Calculated properties

With r2SCAN+rVV10, we obtain for a cubic LaPb3 (100)/trirutile MgTa2O6 (101) junction (remark: this method failed a lab check: work of separation) a work of separation of 1.09 J/m².
Calculations on a tetragonal MoO2 (100)/tetragonal CuGaS2 (103) junction with r2SCAN+rVV10 (remark: this method failed a lab check: work of separation) yield a work of separation of 1.09 J/m².
With r2SCAN+rVV10, we obtain for Sr(001) on ZrC(001) (rock salt structure) a work of separation of 1.09 J/m², a work of adhesion (at most twice the metal's surface energy) of 0.84 J/m², a contact angle of 0 degrees and a spacing of 2.66 Å.
With r2SCAN+rVV10, we obtain for a tetragonal AlInP2 (100) [zincblende (110)]/tetragonal BaTiO3 (110) junction a work of separation of 1.70 J/m², a shortest distance across of 1.82 Å and an interface dipole of 2.26 eV.
Calculations on a fcc Au (100)/tetragonal Pb2ZrTiO6 (110) [perovskite (100)] junction with r2SCAN+rVV10 (remark: this method failed a lab check: work of separation) yield a work of separation of 1.05 J/m².
Calculations on a hexagonal Ti3Se4 (10-10)/perovskite YScO3 (110) junction with r2SCAN+rVV10 (remark: this method failed a lab check: work of separation) yield a work of separation of 1.57 J/m².
Calculations on the Cu (001)/Sr-terminated SrMoO3 (001) interface with r2SCAN+rVV10 yield a work of separation of 1.20 J/m², a work of adhesion (at most twice the metal's surface energy) of 1.20 J/m², a contact angle of 114 degrees and a spacing of 2.97 Å.
Calculations on a cubic RuAl (110)/monoclinic HfSe3 (001) junction with r2SCAN+rVV10 (remark: this method failed a lab check: work of separation) yield a work of separation of 1.66 J/m².